First-principles data

Within r2SCAN meta-GGA, Ti2MnFePt2Ga2 (P-4m2) is found to have a formation energy of -0.6 eV atom⁻¹.

Within r2SCAN meta-GGA, Y3Si5ON9 (Pbcm) is found to have a formation energy of -1.8 eV atom⁻¹.

Within r2SCAN meta-GGA, Ta6Mo3Ir (P21/m) is found to have a formation energy of -0.3 eV atom⁻¹.

Sc2CuAs2 (P6_3/mmc) was studied in r2SCAN meta-GGA, where its formation energy equals -1.2 eV atom⁻¹.

ScCoP (P-62m) was studied in r2SCAN meta-GGA, where its formation energy equals -1.1 eV atom⁻¹.

La6PSe5 (C2/m) was studied in r²SCAN+rVV10, where its formation energy equals -2.2 eV atom⁻¹.

Within r2SCAN meta-GGA, Fe13Ge3 (Pm-3m) is found to have a formation energy of 0.0 eV atom⁻¹.

Within r²SCAN+rVV10, GdNpCl6 (C2) is found to have a formation energy of -2.5 eV atom⁻¹.

Within r2SCAN meta-GGA, TiTaCo2 (P4/mmm) is found to have a formation energy of -0.3 eV atom⁻¹.

AgPb3Br6Cl2 (C2/m) was studied in r²SCAN+rVV10, where its formation energy equals -0.9 eV atom⁻¹.

ScMg3Ag2 (P6_3/mmc) was studied in r2SCAN meta-GGA, where its formation energy equals -0.1 eV atom⁻¹.

Within r2SCAN meta-GGA, Cu2B2SeS3 (C2) is found to have a formation energy of -0.4 eV atom⁻¹.

Zr2Cr4Fe3C3 (C2/c) was studied in r2SCAN meta-GGA, where its formation energy equals -0.2 eV atom⁻¹.

Within r2SCAN meta-GGA, CaLaPt8B2 (P6/mmm) is found to have a formation energy of -0.8 eV atom⁻¹.

Within r2SCAN meta-GGA, CuBeAsO4 (I-4) is found to have a formation energy of -1.6 eV atom⁻¹.

Within r2SCAN meta-GGA, Ta2WMo8 (C2/m) is found to have a formation energy of -0.1 eV atom⁻¹.